Simulation summary

1. β-Si3N4(0001) slab capped with 6.0 NH2/nm² and 6.0 NH/nm², etch step (*N)2(*NH)GeF + HCl(g) → (*N)2GeClF···*NH2 (HCl adding across the Ge-N back bond (to *NH); Ge in place of the reacting Si atom), 1.50 nm² surface cell: HSE06-D3(BJ)//r2SCAN+rVV10 (remark: not checked against measurements) reaction energy from separated reactants to product -0.09 eV
2. amorphous In-Ga-Zn oxide (In:Ga:Zn = 4:1:1), O atom (bonded to 3 In and 1 Zn; 2.64 Å from the defect) at interstitial H (charge -1; as a hydroxyl; nearest metals Zn at 2.3 Å, In at 2.5 Å, In at 2.6 Å, In at 2.6 Å and In at 2.8 Å): r²SCAN (remark: not checked against measurements; a learned potential made the glass; it may ionize in a larger cell; metals trap two of the electrons, and in HSE06 such forms are almost never as stable as charge +1; without the cell's charged background, about 0.2 eV higher per unit of positive charge; with the core hole its sign may differ) O 1s binding energy shift in the initial-state approximation, relative to the O mean in the pristine film 0.01 eV, initial-state O 1s core-level binding energy shift relative to the same atom in the defect-free structure -0.17 eV
3. (2×1) Si(100) with F on every dimer atom, one each, etch step (*Si)2(*SiF)SiF + H(g) → (*Si)2SiHF + *SiF• (H• breaking the Si-Si dimer bond), 1.18 nm² surface cell: RPBE//r2SCAN+rVV10 (remark: not checked against measurements) reaction energy from the separated reactants to the product -1.17 eV
4. the gas-phase ion-pair formation e⁻ + SiMeBr → SiBr⁺ + CH3⁻ + e⁻: PBE0-D3(BJ)//ωB97X-D3(BJ) (remark: not checked against measurements) thermodynamic threshold (T = 0 K) 10.47 eV
5. W(110) (clean surface), reaction Hacac → acac* + H* (by O-H scission; Hacac = acetylacetone (enol)), 1.13 nm² supercell: r2SCAN+rVV10 d_TS(O–H) of the bond cleaved in the reaction 1.30 Å, lower bound on the imaginary frequency along the reaction coordinate at the transition state 1357 1/cm
6. amorphous In-Ga-Zn-O (In:Ga:Zn = 2:1:2), In atom (bonded to 6 O at 2.08 to 2.25 Å), pristine structure from quench run 2: r²SCAN (remark: such values missed their lab check, which had only other elements; a learned potential made the glass; the sign means little, as η is near 1) ¹¹⁵In quadrupolar coupling constant C_Q 177 MHz, quadrupolar asymmetry 0.92
7. Σ3 (112)[1-10] symmetric tilt CSL boundary in CsCl-type NiAl with Ni substituted by Sn, 1 solute atom per 0.80 nm²: r²SCAN (remark: not checked against measurements) Rice-Wang embrittlement energy per solute atom, signed negative for embrittlers and positive for cohesion enhancers, solute at its lowest-energy site on either fracture surface -3.76 eV, segregation-induced change in ideal work of fracture per unit area, solute at its most stable site on either fracture surface -0.75 J/m², surface binding energy of the solute with respect to a substitutional site in bulk NiAl, most stable site on either fracture surface, negative for binding -4.52 eV
8. interstitial O in amorphous In-Ga-Zn oxide (In:Ga:Zn = 3:2:1), at a site where it rests at charge 0 as a peroxide ion, with O bonded to In at 2.14 Å, In at 2.14 Å, and O bonded to Zn at 1.96 Å, In at 2.24 Å, Zn at 2.30 Å: r²SCAN (remark: a learned potential made the glass; not checked against measurements, and a related check on crystals missed; a single hole may be bound too weakly; one site in one model) effective correlation energy U_eff 0.06 eV